{"compound": "BaSr3Hf4O12", "space_group": "Amm2", "method": "r²SCAN", "density ρ [g/cm³]": 7.853, "mean NN distance [Å]": 2.189, "lattice parameter along the a axis [Å]": 8.183, "unit cell dimension b [Å]": 8.172, "cell length c [Å]": 8.260, "Hf-site bond length averaged over the 6 nearest neighbours [Å]": 2.074}
{"compound": "Rh4Cu2In2BC", "space_group": "I4/mmm", "system": "strained +2.25% in shear between [110] and [001]", "method": "HSE12", "computed band gap [eV]": 0.00}
{"compound": "CrPt", "space_group": "P4/mmm", "method": "SCAN", "remark": "doubtful: it includes the strain energy of another functional's geometry", "formation energy from the elements [eV/atom]": -0.45}
{"compound": "CoNi4Al5", "space_group": "P3m1", "system": "-1.2% biaxial strain parallel to (0001)", "method": "HSE06", "total magnetic moment per atom [μ_B/atom]": 0.25}